Al6P2As3Sb [Pmm2, No. 25], neutral interstitial fluorine atom (F_i), 24-atom supercell, elemental reference states | AM05 (remark: doubtful: it includes the strain energy of another functional's geometry) | E_form -2.83 eV
strontium lanthanum oxide SrLaO4 [Cm, No. 8], (0 1 0) slab, thickness t = 10.1 Å | BLYP (remark: doubtful: it includes the strain energy of another functional's geometry) | surface energy 0.71 J m⁻²